Simulation summary

[r2SCAN+rVV10] amorphous SiBCN (hydrogen content 8 at.%, cell composition Si28B24N54C8H10), reaction B-N + CH3OH → B-OCH3 + H-N of one molecule with one B-N bond, attack on the B of one BN3 unit, at a 1.47 Å bond selected for a low-lying product, leaving N shared by 3 B at 96° and 118° to that bond (remark: the glass is a bond-switching model; this glass's gap and easiest reactions may be those of defects; the molecule splits at another bond first; the attacked bond doesn't fully break): zero-point correction to the reaction energy (from the free gas and the empty glass) = 0.11 eV
[r2SCAN+rVV10] Ge(111), with one H on each top Ge atom, etch step (*Ge)GeF3 + HF(g) + NH3(g) → *GeH + GeF4(g) + NH3(g) (HF breaking the last Ge-Ge back bond, with NH3 as the proton's relay; once the site has reacted with 2 HF), 1.25 nm² cell (remark: may include the relief of strain in an etched pit): zero-point correction to the reaction energy (from the separated reactants to the separated products) = 0.00 eV
[r2SCAN+rVV10] otherwise adsorbate-free AlN(10-10), reaction In(CH3)2* → InCH3* + CH3* (decomposition of an adsorbed fragment; the group's CH3 moves to a surface Al atom that is three or more bonds from its site, and its In atom bonds to a surface N atom that is two bonds from its site) at two bonded surface atoms (Al-H and N-In(CH3)2), lateral cell size 1.23 nm²: zero-point correction to the reaction energy = -0.03 eV
[r2SCAN+rVV10] otherwise H-covered Si(110), reaction Cl* + H* → HCl(g) (recombinative desorption) at two top atoms that face each other across a trough (Ge-Cl and Ge-H), 1.25 nm² cell: zero-point correction to the reaction energy (to the separated products) = -0.07 eV
[r2SCAN+rVV10] β-Si3N4(0001) with 6.0 NH2 and 6.0 NH per nm², reaction N-H* + N-Zr(NMe2)3* → (N)2Zr(NMe2)2* + HNMe2 (later ligand exchange; following N-H* + Zr(NMe2)4 → N-Zr(NMe2)3* + HNMe2; the grafted Zr is bonded to one NH and one NH2 of the surface), 1.50 nm² cell (remark: may be largely strain): zero-point correction to the reaction energy (to the separated products) = 0.02 eV
[r2SCAN+rVV10] hydroxylated monoclinic HfO2(-111), with 2.3 terminal OH, 2.3 bridging OH and 2.3 H2O per nm², reaction O-H* + SiCl4 → O-SiCl3* + HCl (first ligand exchange), 1.31 nm² cell (remark: other bonds change too): zero-point correction to the reaction energy (from the separated reactants to the separated products) = -0.12 eV
[r2SCAN+rVV10] hydroxylated α-cristobalite SiO2(101) (single silanols, 4.9 OH/nm²), reaction O-Zr(NEtMe)3* + OH → O-Zr(NEtMe)2(NMeCHMe)* + H2O (hydrogen abstraction by a radical; following O-H* + Zr(NEtMe)4 → O-Zr(NEtMe)3* + HNEtMe; the grafted Zr is bonded to one O and one OH of the surface), lateral cell size 1.63 nm²: zero-point correction to the reaction energy (from the separated reactants to the separated products) = -0.03 eV
[r2SCAN+rVV10] bare RuO2(110), reaction AlMe3 → AlMe2* + Me* (dissociative adsorption), 1.18 nm² cell (remark: r2SCAN+rVV10's magnetism here may be an artefact): zero-point correction to the reaction energy (from the separated reactants to the product) = 0.05 eV
[r2SCAN+rVV10] amorphous-phase Hf2Si2O5N2, reaction Hf-O + HBr → Hf-Br + H-O of one molecule with one Hf-O bond, one typical 2.09 Å Hf–O bond, bonded neighbours: 5 O and 2 N for the target Hf, 3 Hf for the outgoing O, whose back-bonds lie at 99° and 132° to the bond (remark: a learned potential made the glass; other bonds change too; the molecule splits at another bond first; the attacked bond doesn't fully break): zero-point correction to the reaction energy (from the free gas and the empty glass) = 0.16 eV
[r2SCAN+rVV10] Ta(110) with 0.8×10¹⁴ Br/cm² on its terrace, etch step *Ta + *Br → TaBr(g) (the Ta is an adatom, and takes Br from the terrace), A = 1.23 nm² per surface cell (remark: the open-shell product is less sure): zero-point correction to the reaction energy (to the separated products) = -0.04 eV
[r2SCAN+rVV10] hydroxylated β-Ga2O3(010) with 5.8 terminal and 5.8 bridging OH/nm², reaction O-H* + O-GaCl2* → (O)2GaCl* + HCl (later ligand exchange; following O-H* + GaCl3 → O-GaCl2* + HCl; the grafted Ga is bonded to one O and two OH of the surface), lateral cell area of 1.37 nm²: zero-point correction to the reaction energy (to the separated products) = -0.15 eV
[r2SCAN+rVV10] Ti(0001) with 0.8×10¹⁴ I/cm² on its terrace, etch step *Ti + *I → TiI(g) (the Ti is an adatom, and takes I from the terrace), A = 1.19 nm² per surface cell (remark: r2SCAN+rVV10's magnetism here may be an artefact; the open-shell product is less sure): zero-point correction to the reaction energy (to the separated products) = -0.02 eV
[r2SCAN+rVV10] amorphous-phase MgAl2O4, reaction Mg-O + HF → Mg-F + H-O of one molecule with one Mg-O bond, at a representative 2.09 Å Mg–O bond, with the attacked Mg coordinated by 4 O, and the leaving O by 2 Al and 2 Mg at 84°, 102° and 129° to that bond (remark: a learned potential made the glass; other bonds change too; the molecule falls apart with no barrier): zero-point correction to the reaction energy (from the free gas and the empty glass) = 0.13 eV
[r2SCAN+rVV10] TiN(111) with Ti termination, clean, etch step CCl4(g) → CCl (on 3 Ti) + 3 Cl (each on 3 Ti) (CCl4 breaking its C-Cl bond), A = 0.93 nm² per surface cell (remark: its electronic state is in doubt; r2SCAN+rVV10's magnetism here may be an artefact): zero-point correction to the reaction energy (from the separated reactants to the product) = -0.02 eV
[r2SCAN+rVV10] Si(110), with one H on each top Si atom, etch step (*Si)(*SiH)2Si• + F2(g) → (*Si)(*SiH)2SiF + F(g) (the dangling bond taking F from F2), 1.25 nm² cell (remark: other bonds change too): zero-point correction to the reaction energy (from the separated reactants to the separated products) = 0.01 eV
[r2SCAN+rVV10] bare wz-ZnO(10-10) slab, etch step F2(g) → 2 F (each on 2 Zn) (F2 breaking its F-F bond), 1.34 nm² slab model: zero-point correction to the reaction energy (from the separated reactants to the product) = 0.01 eV
[r2SCAN+rVV10] amorphous-phase Al3O3N, reaction Al-O + H2 → Al-H + H-O of one molecule with one Al-O bond, cleavage of one 1.74 Å bond selected for a low-lying TS, attacked Al coordinated to 3 O and 1 N, departing O to 3 Al at 117° and 126° relative to the cleaved bond (remark: a learned potential made the glass; other bonds change too; the attacked bond doesn't fully break): zero-point correction to the reaction energy (from the free gas and the empty glass) = 0.28 eV